DFT results

When monoclinic KNaTeO4 [P2_1/m, #11] is calculated with r2SCAN, the r2SCAN E_g w/o SOC is 3.44 eV.